Computed values

The (110) surface of PtSnTe [P213] (ending in half a plane of Sn over Pt2SnTe, from the bulk band edges) was studied in HSE06, where its ionization energy equals 4.67 eV.
The (001) face of clinopyroxene CaMgGe2O6 (2 O termination above O, from the bulk band edges) was studied in r2SCAN, where its ionization energy equals 6.49 eV.
Within HSE06, the (11-1) face of platinum pyrophosphate (PtP2O7) [P2_1/c] (O termination above O (out of 3 O), O, P, PO2, O, 2 O (out of 3 O) and O, from the bulk band edges) is found to have an ionization energy of 10.94 eV.
Within r2SCAN+rVV10, the (0001) surface of MnPt3Se8 [R-3m] (ending in 4 Se over MnPt3, from the bulk band edges) is found to have an ionization energy of 5.35 eV.
Within HSE06, the (10-10) surface of C40 CrSi2 [P6222] (ending in half a plane of Si over Cr, from the bulk band edges) is found to have an ionization energy of 4.63 eV.
Within HSE06, the (011) face of alpha-cristobalite gallium orthophosphate (2 O termination above O, from the bulk band edges) is found to have an ionization energy of 10.36 eV.
Within r2SCAN, the (011) surface of Y4Al2O9 [P21/c] (ending in O over O and Al, from the bulk band edges) is found to have an ionization energy of 6.52 eV.
Within HSE06, the (110) face of copper metaborate (CuB2O4) [I-42d] (O termination above B, from the bulk band edges) is found to have an ionization energy of 8.74 eV.
Within r2SCAN, the (10-1) face of BaYAgO3 [P2_1/m] (O termination above YO, from the bulk band edges) is found to have an ionization energy of 4.21 eV.
The (101) face of rubidium tetraperoxotantalate (Rb3Ta(O2)4) [I-42m] (half a layer of Rb termination above O, from the bulk band edges) was studied in r2SCAN, where its ionization energy equals 4.09 eV.
Within r2SCAN+rVV10, the (001) face of BaAs2 [Pc] (As termination above As and BaAs, from the bulk band edges) is found to have an ionization energy of 3.77 eV.
Within HSE06, the (111) face of Mg2RuH6 [Fm-3m] (MgH3 termination above Ru, from the bulk band edges) is found to have an ionization energy of 6.40 eV.
The (001) surface of In2AlP3 [I-4m2] (ending in half a plane of In over P and In, from the bulk band edges) was studied in HSE06, where its ionization energy equals 4.70 eV.
Within HSE06, the (11-20) face of Ba7CaIr2O12 [R32] (2 Ba termination above 2 O, from the bulk band edges) (remark: The ionisation energy lies outside the usual range, so it may be wrong) is found to have an ionization energy of 2.80 eV.
Within r2SCAN, the (0001) face of Ba2MgC6O6N6 [R-3] (Ba termination above C3O3N3, from the bulk band edges) is found to have an ionization energy of 5.49 eV.
Within r2SCAN, the (110) face of Zn4O3S [I-42m] (Zn2OS termination above Zn, from the bulk band edges) is found to have an ionization energy of 6.65 eV.
Within r2SCAN+U, the (010) surface of Mg(VO)2(PO4)2 [P21/c] (ending in half a plane of O over V, from the bulk band edges) is found to have an ionization energy of 6.00 eV.
The (0001) surface of Sc2O2S [P63/mmc] (ending in O over Sc, from the bulk band edges) was studied in HSE06, where its ionization energy equals 5.90 eV.
The (011) face of MnSeO4·5H2O [P-1] (O (out of OH) termination above half a layer of H, H (out of OH) and H, from the bulk band edges) was studied in HSE06, where its ionization energy equals 6.85 eV.
The (103) face of bismuth oxysulfide (Bi2O2S) [I4/mmm] (O termination above Bi, from the bulk band edges) was studied in HSE06, where its ionization energy equals 5.58 eV.
The (001) face of Ba2CrO4 [P2_1/c] (Ba termination above O, pattern: 2 of 2 that end so, from the bulk band edges) was studied in HSE06, where its ionization energy equals 3.33 eV.
Within r2SCAN, the (10-10) face of SrSbAsO6 [P312] (2 O termination above As, from the bulk band edges) is found to have an ionization energy of 8.89 eV.
The (231) face of BeB2C2 [Pmmn] (BeB4 termination above BeC4 and BeB4, from the bulk band edges) was studied in r2SCAN, where its ionization energy equals 4.86 eV.
Within HSE06, the (130) surface of BaSr2ZnO4 [Cmcm] (ending in half a plane of Zn over Ba, from the bulk band edges) is found to have an ionization energy of 4.46 eV.